Computed values

Formula & Symmetry & Case & Functional & Remark & Ionisation energy [eV] & measured \\
\hline
SnSi$_{2}$(100) surface & I-4m2, no. 119 & H-terminated 6.2 Å slab & PBE & - & 4.64 & - \\
In3Se2S & - & sheet & SCAN & doubtful & 6.24 & - \\
stishovite (silica) & P4$_{2}$/mnm, no. 136 & (001) facet, slab thickness = 8.0 Å & r2SCAN+D3(BJ) & - & 7.09 & SiO2 (amorphous): ionisation energy = 9.4 eV \\
Li$_{2}$ZnSi$_{3}$(11-20) surface & P3m1, no. 156 & slab thickness = 4.1 Å & optB86b-vdW & - & 3.90 & - \\
InGa5Te6 & Cm & sheet, 2 layers & optB88-vdW & - & 5.07 & - \\
ZnGeCSe(11-20) surface & R3m, no. 160 & slab thickness = 5.3 Å & vdW-DF2 & - & 4.84 & - \\
CrBr$_{2}$Cl & - & sheet & HSEsol & - & 7.75 & - \\
Ga$_{2}$AlAs$_{2}$Sb(100) surface & I-4m2, no. 119 & slab thickness = 4.2 Å & PBEsol & - & 5.00 & - \\